Calculated properties

TbScCl₆ (space group P4₂nm), (110) surface plane by the study of adsorption in HSE06+D4 (starting from r2SCAN+rVV10's structures) → HSE06-D4 adsorption energy of CO -0.68 eV